Simulation summary

ordered AlAs0.875Sb0.125 (space group Pm, #6) by HSE06+D3(BJ) → calculated largest eigenvalue gap in the neighborhood of the Fermi level 1.966 eV, calculated HOMO-LUMO energy gap ΔE_HL 1.966 eV
Zn2PBr (space group R3m) by PET-OMAD-S+D3(BJ) (machine-learned potential) → incompressibility 44 GPa